Q: What does PBEsol on HSE06 geometries give for a S-on-C substitution paired with a Ti-on-Si substitution in 4H-silicon carbide (4H polytype, charge +1, spin 1/2, on the quasi-cubic site of C and the quasi-cubic site of Si, about Cs symmetry, nucleus: C with 3 Si at 1.83 to 1.84 Å and 1 Ti at 2.04 Å, 2.04 Å from the atom with the most spin, mean of 2 alike) (remark: not fully relaxed)?
A: The carbon-13 contact hyperfine coupling is -6.51 MHz, the dipolar part of the ¹³C hyperfine interaction, (A∥ − A_iso)/2 is 2.66 MHz and the integrated spin magnetization in the atom's Voronoi volume is 0.031 electrons.